Simulation summary

DFT (r2SCAN) gives tetragonal Ca2Zn5Ge3 (space group P-4m2, No. 115) an unscreened free-carrier plasma energy ħω_p of 4.41 eV, a minimum unscreened ħω_p over polarizations of 2.56 eV, a first (lowest) plasmon energy of 13.49 eV, a −ε′/ε″ (633 nm) of 0.16, a solar absorptance αs (opaque) of 37 % and a visible light transmittance of a 10 nm film of 18 %.
DFT (r2SCAN) predicts that orthorhombic Fe2Co (space group Cmmm, No. 65) has an unscreened free-carrier plasma energy ħω_p of 6.21 eV, a first (lowest) plasmon energy of 7.00 eV, a −ε′/ε″ (633 nm) of 0.02, a solar absorptance αs (opaque) of 38 %, a visible light transmittance of a 10 nm film of 23 % and a hyperbolic window width of 0.00 eV.
DFT (r2SCAN) gives orthorhombic Sc3WB7 (space group Cmcm, No. 63) an unscreened free-carrier plasma energy ħω_p of 1.82 eV, a minimum unscreened ħω_p over polarizations of 1.54 eV, a first (lowest) plasmon energy of 20.60 eV, a solar absorptance αs (opaque) of 51 %, a visible light transmittance of a 10 nm film of 29 % and a hyperbolic window width of 0.00 eV.
DFT (r2SCAN) predicts that NbPd6Te (space group P4/mmm) has an unscreened free-carrier plasma energy ħω_p of 3.90 eV, a first (lowest) plasmon energy of 11.98 eV, a solar absorptance αs (opaque) of 41 %, a visible light transmittance of a 10 nm film of 16 %, a hyperbolic window width of 0.00 eV and an avg. Im ε_inter for λ from 800 to 2500 nm of 34.
r2SCAN+rVV10 gives tetragonal Y5ZnTe4 (space group I4/m, No. 87) an unscreened free-carrier plasma energy ħω_p of 2.42 eV, a minimum unscreened ħω_p over polarizations of 2.33 eV, a first (lowest) plasmon energy of 15.66 eV, a solar absorptance αs (opaque) of 58 %, a visible light transmittance of a 10 nm film of 50 % and a hyperbolic window width of 0.00 eV.
DFT (r2SCAN) predicts that orthorhombic Rh3Ir2Pt3 (space group Immm, No. 71) has an unscreened free-carrier plasma energy ħω_p of 7.32 eV, a minimum unscreened ħω_p over polarizations of 6.75 eV, a −ε′/ε″ (633 nm) of 1.1, a solar absorptance αs (opaque) of 18 %, a visible light transmittance of a 10 nm film of 12 % and a hyperbolic window width of 0.00 eV.
DFT (r2SCAN) predicts that Mg5Zn4 (space group C2/m) has an unscreened free-carrier plasma energy ħω_p of 6.71 eV, a minimum unscreened ħω_p over polarizations of 5.66 eV, a first (lowest) plasmon energy of 11.43 eV, a −ε′/ε″ (633 nm) of 1.0, a solar absorptance αs (opaque) of 18 % and a visible light transmittance of a 10 nm film of 16 %.
DFT (r2SCAN) gives tetragonal Ti8Si (space group I4/mmm, No. 139) an unscreened free-carrier plasma energy ħω_p of 2.89 eV, a minimum unscreened ħω_p over polarizations of 2.83 eV, a first (lowest) plasmon energy of 17.52 eV, a −ε′/ε″ (633 nm) of 0.12, a solar absorptance αs (opaque) of 39 % and a visible light transmittance of a 10 nm film of 24 %.
DFT (r2SCAN) predicts that trigonal Mg3PdAg2 (space group P-3m1, No. 164) has an unscreened free-carrier plasma energy ħω_p of 8.00 eV, a minimum unscreened ħω_p over polarizations of 7.85 eV, a first (lowest) plasmon energy of 7.87 eV, a −ε′/ε″ (633 nm) of 1.7, a solar absorptance αs (opaque) of 18 % and a visible light transmittance of a 10 nm film of 37 %.
DFT (r2SCAN) gives Ca2Pt5Ag5 (space group Pmmm) an unscreened free-carrier plasma energy ħω_p of 4.53 eV, a minimum unscreened ħω_p over polarizations of 4.12 eV, a −ε′/ε″ (633 nm) of 0.27, a solar absorptance αs (opaque) of 40 %, a visible light transmittance of a 10 nm film of 24 % and a hyperbolic window width of 0.00 eV.
DFT (r2SCAN) gives tetragonal TaNb5Ru2 (space group I4/mmm, No. 139) an unscreened free-carrier plasma energy ħω_p of 5.82 eV, a minimum unscreened ħω_p over polarizations of 5.59 eV, a first (lowest) plasmon energy of 13.77 eV, a −ε′/ε″ (633 nm) of 0.23, a solar absorptance αs (opaque) of 31 % and a visible light transmittance of a 10 nm film of 11 %.
DFT (r2SCAN) predicts that tetragonal La2Pd4Sn3Bi (space group P-4m2, No. 115) has an unscreened free-carrier plasma energy ħω_p of 4.29 eV, a minimum unscreened ħω_p over polarizations of 2.85 eV, a first (lowest) plasmon energy of 11.94 eV, a −ε′/ε″ (633 nm) of 0.35, a solar absorptance αs (opaque) of 41 % and a visible light transmittance of a 10 nm film of 40 %.
DFT (r2SCAN) predicts that tetragonal BaRu4Si4 (space group P4_2/n, No. 86) has an unscreened free-carrier plasma energy ħω_p of 2.77 eV, a minimum unscreened ħω_p over polarizations of 1.18 eV, a first (lowest) plasmon energy of 17.11 eV, a solar absorptance αs (opaque) of 53 %, a visible light transmittance of a 10 nm film of 28 % and a hyperbolic window width of 0.41 eV.
DFT (r2SCAN) predicts that tetragonal RhPt2Zn3 (space group P4/mmm, No. 123) has an unscreened free-carrier plasma energy ħω_p of 5.28 eV, a minimum unscreened ħω_p over polarizations of 4.93 eV, a first (lowest) plasmon energy of 19.53 eV, a −ε′/ε″ (633 nm) of 0.24, a solar absorptance αs (opaque) of 38 % and a visible light transmittance of a 10 nm film of 24 %.
DFT (r2SCAN) predicts that hexagonal Sc2Fe3Co (space group P6_3/mmc, No. 194) has an unscreened free-carrier plasma energy ħω_p of 2.90 eV, a minimum unscreened ħω_p over polarizations of 2.83 eV, a first (lowest) plasmon energy of 8.92 eV, a −ε′/ε″ (633 nm) of 0.26, a solar absorptance αs (opaque) of 40 % and a visible light transmittance of a 10 nm film of 24 %.
DFT (r2SCAN) gives hexagonal ScZrRh6 (space group P6_3/mmc, No. 194) an unscreened free-carrier plasma energy ħω_p of 4.50 eV, a minimum unscreened ħω_p over polarizations of 4.42 eV, a first (lowest) plasmon energy of 10.12 eV, a −ε′/ε″ (633 nm) of 0.42, a solar absorptance αs (opaque) of 33 % and a visible light transmittance of a 10 nm film of 22 %.